| Formula | Symmetry | System | Method | Remark | Result |
|---|---|---|---|---|---|
| wurtzite AlN | - | nearest-neighbor S$_\text{N}$–V$_\text{N}$ pair, charge +1, spin 1/2, about C1 symmetry, nucleus: N with 4 Al at 1.87 to 1.89 Å, 3.27 Å from the atom with the most spin, mean of 2 alike | HSE06 | - | a$_{iso}$(¹⁴N) 15.5 MHz; ¹⁴N dipolar HFCC A$_{dip}$ (A∥ = A$_{iso}$ + 2A_dip) 2.14 MHz; C$_Q$(¹⁴N) -0.17 MHz; EFG asymmetry parameter η 0.11; Voronoi spin population of the atom 0.045 electrons; atomic s spin population ρ$_s$ (PAW sphere) 0.005 electrons |
| BN | F-43m | Si on B's site next to a vacancy of N, charge 0, spin 1, about C3v symmetry, nucleus: N with 4 B at 1.54 to 1.57 Å, 2.8 Å from the atom with the most spin, mean of 6 alike | PBEsol on HSE06 geometries | - | a$_{iso}$(¹⁴N) 5.09 MHz; ¹⁴N dipolar HFCC A$_{dip}$ (A∥ = A$_{iso}$ + 2A_dip) 1.19 MHz; Voronoi spin population of the atom 0.043 electrons |
| wurtzite GaN | P63mc | Mn on Ga's site next to a vacancy of Ga, charge 0, spin 5/2, about Cs symmetry, nucleus: N with 1 Mn at 1.72 Å and 2 Ga at 1.95 Å, 1.72 Å from the atom with the most spin | r2SCAN on HSE06 geometries | may be spin-contaminated; in a test radical the isotropic part was over 25% off the all-electron value | a$_{iso}$(¹⁴N) -4.10 MHz; ¹⁴N dipolar HFCC A$_{dip}$ (A∥ = A$_{iso}$ + 2A_dip) -1.35 MHz |